First-principles data

formula & symmetry & system & functional & remark & result \\
\hline
monoclinic ZrO2 & P21/c & vacancy of Zr, net spin 1 μB at charge -1 and 0 μB at charge -2, in a metastable form at charge -1 & r2SCAN & one charge is never the lowest (negative U); such barriers missed their lab check, and real ones can be far lower & classical barrier for electron capture at charge state -1 (configuration-coordinate diagram) 0.62 eV \\
gas-phase ligand exchange between MoOF$_{4}$ and Al(CH$_{3}$)$_{3}$ to form MoO(CH$_{3}$)F$_{3}$ and Al(CH$_{3}$)$_{2}$F & - & - & ωB97X-D3(BJ) & - & 298 K reaction entropy at 1 bar 17.1 J/(mol K); ΔZPE of reaction 3.2 kJ mol⁻¹ \\
B-substituted wurtzite Al$_{0.75}$Sc$_{0.25}$N (8.33% cation-site substitution) & - & (0001) epitaxial film, biaxial strain of -3%, alloy modelled by one Al$_{32}$Sc$_{12}$B$_{4}$N$_{48}$ SQS, spatially uniform P reversal passing through hexagonal BN-like layers & r2SCAN & the same calculation in r2SCAN+rVV10 missed its lab check; real films switch at far lower fields & forward intrinsic coercive field (maximum-slope estimate from the switching path) 32.2 MV/cm; backward-switching intrinsic E$_{c}$, from the steepest gradient of the energy–polarization path 32.8 MV/cm \\
CH$_{2}$ adsorbed on CH$_{3}$-precovered Mo(110) with 5.3 CH$_{3}$ per nm² & - & surface cell area 1.12 nm² & optB88-vdW//rev-vdW-DF2 & the same calculation in rev-vdW-DF2 missed its lab check on clean surfaces; the layer rearranges into a higher form than its reference, and a lower one may exist & E$_{form}$ using CH$_{4}$ gas and H$_{2}$ gas as references 0.62 eV; adsorption energy difference from the bare surface (positive if weaker) 0.32 eV \\